Within r2SCAN+rVV10, GaNbO$_4$ (I$\bar{4}$, tetragonal) is found to have a slope of E$_g$ versus pressure of 84.9 meV/GPa, a calculated band gap volume deformation potential of -0.42 eV and a B of 4.9 GPa.
Within r2SCAN+U, MgCo$_3$FeO$_8$ (C2/m, monoclinic) is found to have a slope of E$_g$ versus pressure of -14.3 meV/GPa, a calculated band gap volume deformation potential of 1.50 eV, a calculated slope of the minimum direct gap vs. ln(V/V$_0$) of 1.76 eV and a relative change in magnetic moment per unit volumetric strain, (dM/M)/(dV/V) of 0.23.
MnP2S8 (P-1) was studied in r2SCAN+rVV10, where its slope of E$_g$ versus pressure equals 47.4 meV/GPa, its calculated band gap volume deformation potential equals -0.78 eV, its calculated slope of the minimum direct gap vs. ln(V/V$_0$) equals -1.28 eV and its relative change in magnetic moment per unit volumetric strain, (dM/M)/(dV/V) equals 0.29.
Within r2SCAN meta-GGA, Mg2SiO4 (I-42d) is found to have a slope of E$_g$ versus pressure of 213 meV/GPa and a B of 50.9 GPa. In the lab, Mg2SiO4 (forsterite, Pnma) shows a bulk modulus of 128.8 GPa (298 K, adiabatic, resonance ultrasonic spectroscopy).
Within r2SCAN meta-GGA, Sc$_2$(SO$_4$)$_3$ (R$\bar{3}$c, rhombohedral) is found to have a slope of E$_g$ versus pressure of 39.1 meV/GPa, a calculated band gap volume deformation potential of -1.58 eV, a calculated slope of the minimum direct gap vs. ln(V/V$_0$) of -1.91 eV and a B of 40.3 GPa.
Within r2SCAN+U+rVV10, Mn(SO$_4$)$_2$ (P$\bar{1}$, triclinic) is found to have a slope of E$_g$ versus pressure of 16.9 meV/GPa, a calculated band gap volume deformation potential of -0.47 eV, a calculated slope of the minimum direct gap vs. ln(V/V$_0$) of -0.91 eV, a relative change in magnetic moment per unit volumetric strain, (dM/M)/(dV/V) of 0.17 and a B of 27.9 GPa.
Ag$_2$NiCoF$_7$ (Imma, orthorhombic) was studied in r2SCAN+U, where its slope of E$_g$ versus pressure equals -53.5 meV/GPa, its calculated band gap volume deformation potential equals 4.50 eV, its calculated slope of the minimum direct gap vs. ln(V/V$_0$) equals 4.32 eV, its relative change in magnetic moment per unit volumetric strain, (dM/M)/(dV/V) equals 0.05 and its B equals 84.0 GPa.